Calculated properties

r²SCAN+rVV10 predicts that initially bare Ge(100), with buckled dimers (p(2×2)), after adsorbing 3.1 I per nm² (1.28 nm² cell) (remark: from a provisional projection) has an avg. ICOHP (Ge–Ge back bonds, intact), before modification, surface Ge binding 1 added I of -4.86 eV and a final-state average ICOHP of the unbroken back bonds to Ge of surface Ge atoms having 1 added I neighbors of -4.86 eV.